First-principles data

r2SCAN+rVV10 gives the (210) surface of Ba2Si [Pnma] a surface energy γ of 0.66 J/m^2. r2SCAN+rVV10 predicts that a (112̄0) slab of trigonal BaAlGeH [P3m1, No. 156] has a surface energy γ of 0.98 J/m^2. r²SCAN gives the (001) surface of Y2Ru2Al [Immm] a surface energy γ of 1.28 J/m^2. r2SCAN+rVV10 gives a (101̄2) slab of 2H-PbI₂ a surface energy γ of 0.23 J/m^2.